When Cu2SiS3 in Imm2 is calculated with HISS (remark: doubtful), the hole mass (harmonic mean over directions) is 1.011 m_e.
When Mg₃Te₂Se in Immm is calculated with HLE17, the hole mass (harmonic mean over directions) is 0.588 m_e.